PBE gives PbSnTe3 [R3m] a density of states within about 0.2 eV of the Fermi energy of 0.494 states/eV per atom, a c11 of 49.78 GPa, a c12 of 26.72 GPa, a c13 of 22.71 GPa, a c33 of 25.24 GPa and a c44 of -1.21 GPa.
PBE gives the (110) surface of HfZr2CN2 [I4mm] (9.2 Å film) a WF of 2.6 eV.